At the r2SCAN level, an O atom (bonded to 1 In and 2 Ga; 3.12 Å from the defect) at an O vacancy (charge +2; the missing O was bonded to 2 In and 1 Ga; nearest metals In at 2.4 Å, Ga at 2.5 Å, In at 2.6 Å, Ga at 3.2 Å and In at 3.4 Å) in low-density a-InGaZnO4 model with ρ = 5.24 g·cm⁻³ (remark: not checked against measurements; a learned potential made the glass; without the cell's charged background, about 0.2 eV higher per unit of positive charge; with the core hole its sign may differ) shows an O 1s binding energy shift without final-state effects, relative to the O average in the defect-free film of 1.18 eV and an O 1s BE shift (initial state only, same atom, defective minus pristine) of 0.78 eV.